Calculations on a carbon substitutional on oxygen paired with a niobium substitutional on zirconium (CO–NbZr) in monoclinic ZrO2 (#14) (charge 0, spin 1/2, on the O site with 4 Zr at a mean 2.21 Å, about C1 symmetry, nucleus: Zr with 6 O at 2.04 to 2.29 Å and 1 C at 2.38 Å, 2.38 Å from the atom with the most spin) with HSE (remark: hardly checked against measurements for such a metal; this charge is never the stable one; the isotropic part lacks core polarization) yield an axial ⁹¹Zr hyperfine coupling b (A∥ = a + 2b) of -13.1 MHz. Calculations on a shorted capacitor of tetragonal (P4mm) PbTiO3 (001) on SrO-ended SrRuO3(001) and under SrO-ended SrMoO3(001) (17 cation planes thick, ending in TiO2, cubic perovskite SrRuO3 and cubic perovskite SrMoO3 strained to fit the film, abrupt single-domain model, polarized away from the top interface) with PBEsol with a finer k-mesh on r2SCAN+rVV10 geometries (remark: the same calculation in HSE06 missed its lab check; carriers spilled into the film in r2SCAN+rVV10, so barriers and fields reflect a pinned band edge, not the interface) yield an electron barrier (interface that the polarization points away from) of 0.64 eV, an electron barrier (interface that the polarization points toward) of -0.29 eV, a hole barrier (interface that the polarization points away from) of 0.99 eV and a hole barrier (interface that the polarization points toward) of 1.93 eV. Calculations on gaseous PO2(OH) (name: hydroxodioxophosphorus) with binary-encounter-Bethe (BEB) theory on G0W0 levels//ωB97X-D3(BJ) (remark: not checked against measurements) yield a total electron-impact ionization cross section at 15 eV of 0.293 Å², a total electron-impact ionization cross section at 20 eV of 1.58 Å², a total electron-impact ionization cross section at 30 eV of 3.87 Å², a total electron-impact ionization cross section at 50 eV of 6.20 Å², a total electron-impact ionization cross section at 70 eV of 7.03 Å² and a total electron-impact ionization cross section at 100 eV of 7.25 Å². Calculations on Hf(NMe2)4 adsorbed on GaN(10-10), with one OH on each top Ga and one H on each top N (coverage 1.01 per nm², intact) with r2SCAN+rVV10 (remark: at best metastable, as a reacted form is lower in r2SCAN+rVV10) yield a deformation energy of the surface of 0.32 eV, a deformation energy of the adsorbate of 0.57 eV, an interaction energy of the deformed adsorbate and surface of -2.34 eV and a nonlocal dispersion term of the adsorption energy of -0.86 eV. With r²SCAN, we obtain for an In atom (bonded to 6 O; 2.80 Å from the defect) at two interstitial H from a split H2 (charge 0; as one H on metal and a hydroxyl; the metals nearest to either H are In at 1.8 Å, Ga at 2.3 Å, In at 2.7 Å, In at 2.7 Å and In at 2.8 Å) in a-In-Ga-O (cation ratio In:Ga = 1:1) (remark: such values missed their lab check, which had only other elements; a learned potential made the glass) a quadrupole coupling C_Q of ¹¹⁵In of 115 MHz and a field-gradient asymmetry η of 0.62. Calculations on a Si atom (in C4H13N2Si; bonded to H and 2 N, and to Ti of the surface) of the adsorbed product of the step SiH(NMe2)3 → SiH(NMe2)2* + NMe2* on clean (100)-oriented TiN surface (coverage 0.86 per nm²) with r2SCAN on r2SCAN+rVV10 geometries (remark: the program warned about the relaxation's electronic state; the product may have lower forms; the hole is probably overscreened in this small cell) yield a Bader charge of Si (with the core hole, counting its charge) of 1.43 e and an adsorbate's gain of Bader electrons with the core hole (which overstates the charge transfer) of 0.65. Calculations on an yttrium substitutional on hafnium paired with an interstitial hydrogen atom (Y_Hf–H_i) in baddeleyite-type HfO2 (net spin 1 μB at charge +1 and 0 μB at charge 0) with HSE (remark: the host also self-traps holes; from an extrapolated curve; such barriers missed their lab check, and real ones can be far lower) yield a classical capture barrier from the configuration-coordinate curves (hole capture at charge 0) of 0.14 eV and a Marcus capture barrier (hole capture at charge 0) of 0.16 eV. With r²SCAN, we obtain for interstitial H near the interface of amorphous Al2O3 on ZnO(11-20) (5.5 Å into the ZnO from interface 1, bonded to 1 O at charge +1, bonded to 3 Zn at charge -1) (remark: one site in one model; a metastable level in HSE06; the same calculation in HSE06 missed its lab check) a transition level above valence band of ZnO (0/-1) of 1.18 eV. Calculations on dissolved Mn in TiSi2 (Cmcm) (rich limits set by the pure elements or spontaneous vacancies, ignoring other compounds) with optB86b-vdW on r2SCAN geometries (remark: not checked against measurements) yield an equilibrium activation energy of diffusion as an interstitial, from its most stable site (Ti-rich) of 4.58 eV and an equilibrium activation energy of diffusion as an interstitial, from its most stable site (Si-rich) of 4.03 eV. With RPBE ΔSCF on r2SCAN+rVV10 geometries, we obtain for a C atom (in C12H10Co2O6; bonded to 3 C and Co) of reacted dicobalt hexacarbonyl tert-butylacetylene (rearranged) on O(2×1)/Mo(110) with threefold-hollow adsorption at θ_O = 0.5 (coverage 0.55 per nm²) (remark: not checked against measurements; other products may be lower) a core-level C 1s binding-energy shift (relative to C bonded to 2 C and 2 Co in gaseous CCTBA, after adding the adsorbate-free surface's work function) of -0.83 eV. Calculations on Mg,Mo-codoped polar orthorhombic ZrO2 (Pca2₁) with 6.25% Mg and 6.25% Mo on the cation sites (stress-free, one quasi-random Zr28Mg2Mo2O64 cell) with r²SCAN (remark: not checked against measurements) yield a lattice constant a of 5.286 Å, a lattice constant b of 5.048 Å and a lattice constant c of 5.084 Å. Calculations on a C atom (in C2H6In; bonded to 3 H and In; C-In 2.23 Å) of reacted InMe3 (split into C2H6In (on In and P) and CH3 (on P)) on clean (110)-oriented InP surface (coverage 0.68 per nm²) with HSE06 ΔSCF on r2SCAN+rVV10 geometries (remark: its lab check passed, but had no case like this; other products may be lower) yield a core-level C 1s binding energy (from the vacuum level of the adsorbate-free surface, calibrated to one measured line) of 288.18 eV.